According to AM05, Mg2Sc6NO [No. 225] has a V/N of 17.9 Å^3/atom.